Simulation summary

According to PBE0-D3(BJ)//ωB97X-D3(BJ), the gas-phase dissociative electron attachment e⁻ + InMe(nBu) → In(nBu)⁻ + CH3 (remark: not checked against measurements) has a 0 K thermochemical threshold energy of 0.87 eV.
At the PBE0-D3(BJ)//ωB97X-D3(BJ) level, the gas-phase dissociative electron attachment e⁻ + La(SH)3 → La(SH)2 + SH⁻ (remark: not checked against measurements) shows a 0 K thermochemical threshold energy of 1.81 eV.
At the CCSD(T)//ωB97X-D3(BJ) level, the gas-phase dissociative electron attachment e⁻ + CHCl → CH + Cl⁻ (remark: not checked against measurements; a ground state's spin is unsure; spin-contaminated) shows a 0 K thermochemical threshold energy of 0.42 eV.
According to ωB97M-V//ωB97X-D3(BJ), the gas-phase dissociative electron attachment e⁻ + Co(acac)2 → Co(acac)⁻ + acac (acac: acetylacetonato) (remark: not checked against measurements) has a 0 K thermochemical threshold energy of 4.20 eV.